Simulation summary

Task: estimate the rev-vdW-DF2 result for (CH3)2NNH2 adsorbed on Rh(111) precovered with 3.0 CH2CHCH2 per nm² (1.01 nm² cell).
Answer: Bader net charge Q_ads 0.21 e, change in work function due to adsorption -0.82 eV and highest harmonic vibrational frequency of the adsorbate 3348 cm^-1

Q: What does rev-vdW-DF2 give for HCO adsorbed on Mo(321) precovered with 3.6 N(CH3)2 per nm² (1.11 nm² cell)?
A: The Bader net charge Q_ads is -1.19 e, the change in work function due to adsorption is 0.10 eV and the highest harmonic vibrational frequency of the adsorbate is 2890 cm^-1.

Q: What does rev-vdW-DF2 give for Ni(dmap)2 adsorbed on Ni/Si-terminated NiSi(111) precovered with 5.2 Cl per nm² (1.54 nm² cell, dmap: 1-dimethylamino-2-propoxide) (remark: the layer rearranges into a higher form than its reference, and a lower one may exist; the search may have missed a lower arrangement of the layer)?
A: The Bader net charge Q_ads is -1.34 e, the change in work function due to adsorption is -1.21 eV and the highest harmonic vibrational frequency of the adsorbate is 3068 cm^-1.

Task: estimate the rev-vdW-DF2 result for AlH(N(CH3)3) adsorbed at the Al/Ru-terminated (110) face of RuAl.
Answer: Bader net charge Q_ads 1.19 e, work function change upon adsorption at one adsorbate per 1.01 nm² -2.16 eV and highest harmonic vibrational frequency of the adsorbate 3044 cm^-1

Q: What does rev-vdW-DF2 give for CCH2CCHCHCC(ads) on Ir(100)?
A: The Bader net charge Q_ads is -0.88 e, the work function change upon adsorption at one adsorbate per 1.19 nm² is -0.85 eV and the highest harmonic vibrational frequency of the adsorbate is 3038 cm^-1.

Q: What does rev-vdW-DF2 give for NH3 adsorbed on C2H5-precovered Ru(0001) with 3.9 C2H5 per nm² (1.02 nm² cell)?
A: The Bader net charge Q_ads is 0.10 e, the change in work function due to adsorption is -0.43 eV and the highest harmonic vibrational frequency of the adsorbate is 3423 cm^-1.

Q: What does rev-vdW-DF2 give for adsorbed Ir atom on the Si-terminated (011) surface of IrSi (cell axes b < a < c) carrying 5.1 preadsorbed F per nm² (1.57 nm² cell) (remark: the surface itself rearranges)?
A: The Bader net charge Q_ads is -0.86 e, the change in work function due to adsorption is -0.14 eV and the highest harmonic vibrational frequency of the adsorbate is 153 cm^-1.

Q: What does rev-vdW-DF2 give for SiI2CH2CHCH2* on Co/Si-terminated CoSi2(110) (remark: some starts fell apart, so it may be short-lived)?
A: The Bader net charge Q_ads is -1.10 e, the work function change upon adsorption at one adsorbate per 1.21 nm² is -0.21 eV and the highest harmonic vibrational frequency of the adsorbate is 2973 cm^-1.